Simulation summary

crystal & case & method & remark & result \\
\hline
free pair of neutral potassium and cobalt atoms & lowest electronic state found, relative to the separate atoms & scalar-relativistic r2SCAN & not checked against measurements & interaction energy (0.2 Å apart) 9680.5 eV; interaction energy (0.25 Å apart) 6023.5 eV; interaction energy (0.3 Å apart) 3886.3 eV; interaction energy (0.35 Å apart) 2600.7 eV; interaction energy (0.4 Å apart) 1813.0 eV; interaction energy (0.45 Å apart) 1314.6 eV \\
a single Ta adatom at a close-packed step of Mo(110) & - & GGA-PBEsol & - & energy at the step's foot relative to the terrace -0.957 eV \\
a shorted capacitor of tetragonal (P4mm) BaTiO3 (001) between Ag(001) electrodes & 16 cation planes thick, ending in TiO2 below and BaO above, fcc Ag strained to fit the film, abrupt single-domain model, polarized toward the top interface, reached by spontaneous reversal from the opposite polarity, at the interface that the polarization points toward & r2SCAN+rVV10 & not checked against measurements & areal density of contacts from the film's Ba to the electrode's Ag 31.8 per nm²; shortest length of contacts from the film's Ba to the electrode's Ag 3.30 Å; mean length of contacts from the film's Ba to the electrode's Ag 4.03 Å \\
the reaction Ru(cymene)(tmm)(g) + 4 CH3CH(CH3)OH(g) → Ru(s) + 4 CH3C(CH3)O(g) + 7 C2H4(g) & cymene: p-cymene, tmm: trimethylenemethane & CCSD(T) with measured sublimation enthalpies & - & reaction enthalpy at 298 K 4.60 eV \\
V_O in a-Ga-Zn-O (Ga:Zn = 2:1) & Fermi level at the conduction band minimum, against ½O2 & DD-PBE0 & a learned potential made the glass; not checked against measurements & standard deviation over sites of the formation energy (charge +2) 0.71 eV; standard deviation over sites of the formation energy (charge 0) 0.35 eV \\
polar orthorhombic (Pca21) ZrO2 with Gd on 6.25% of the cation sites and compensating vacancies on 1.56% of the O sites & clamped to the polar phase's (111) plane at +1% biaxial strain, in its own lowest orientation, one quasi-random Zr30Gd2O63 cell & r2SCAN+rVV10 & - & volume per cation site 34.82 Å³; mean in-plane stress (positive if tensile) 3.7 GPa \\
clean Si(001)-2×1 & band of the scissor of AsH2 bonded to Ge (one mode per cell) at the reacting site after the step AsH3(g) → AsH2* + H* (at neighbouring atoms of two dimers in one row (bare Ge and bare Ge)), 2.4 nm² cell & rev-vdW-DF2 & the product may have lower forms & harmonic wavenumber 942 cm-1 \\
low-density a-InGaZnO4 (ρ = 5.24 g/cm³) & interstitial H (charge 0; as H on metal; nearest metals Zn at 1.7 Å, Zn at 1.8 Å, In at 3.0 Å, Zn at 3.1 Å and Ga at 3.5 Å) & LAK on r2SCAN geometries & not checked against measurements; a learned potential made the glass; the structure isn't a minimum in HSE06; this form is never the stable one in HSE06 & standard deviation of the whole ESR pattern from In, Ga and H hyperfine splittings 14.7 mT; standard deviation of the whole ESR pattern from In, Ga and H hyperfine splittings (without the nucleus that adds most) 7.2 mT; participation ratio of the spin (as a share of a cell of about 170 atoms) 0.053 \\
non-crystalline In–Ga–Zn oxide with [In]:[Ga]:[Zn] = 3:1:2 & O atom (bonded to 1 In, 1 Ga and 2 Zn; 3.82 Å from the defect) at interstitial H (charge +1; as a hydroxyl; nearest metals In at 2.5 Å, Zn at 2.5 Å, Zn at 2.5 Å, Ga at 2.7 Å and Ga at 3.0 Å) & LAK on r2SCAN geometries & such values missed their lab check; a learned potential made the glass & quadrupole coupling C_Q of ¹⁷O 2.79 MHz \\
bare Cu2O(111) & ordered monolayer of the phosphonic acid C12H24F3O3P (R-PO(OH)2 → RPO3H* + H*, R = 12,12,12-trifluorododecyl, H* on a surface anion), 2.15 molecules per nm², 2 per cell & rev-vdW-DF2 & a non-stoichiometric surface may be more stable; a proton has passed between the heads, so the equation gives their average form; includes a rearrangement of the surface & number of gauche bonds in the tails 0 per cell; mean number of bonds to the surface 2 per molecule; mean bond length from the molecule's O to the surface's Cu 1.94 Å \\
Si–N bond scission by aqueous HF/HCl in the SiN_x model cluster Si(OH)3-N(SiH3)2 & 3 further explicit waters, etchant at 1 mol/L, its parts already together, associative path & PBE0-D3(BJ)/SMD//B3LYP-D4 & this method missed its lab check; the change with temperature is unreliable; ωB97M-V's Si-N barriers are far below those from measured etch rates & log10 of the Eyring rate per bond in s⁻¹ (80 °C, 1 mol/L of preassociated etchant) 2.8 \\
the reaction CCHCCHC* → CCHC* + CHC* on Si-terminated TiSi(210) (axes b < c < a) & - & harmonic transition-state theory on rev-vdW-DF2 & this method missed its lab check on barriers; the barrier may be too low, as DFT didn't follow the whole path & log10 of the forward rate constant in s⁻¹ (200 °C) 0.0; log10 of the forward rate constant in s⁻¹ (300 °C) 2.3; log10 of the forward rate constant in s⁻¹ (400 °C) 3.9; log10 of the backward rate constant in s⁻¹ (300 °C, per site at unit coverages) 5.1 \\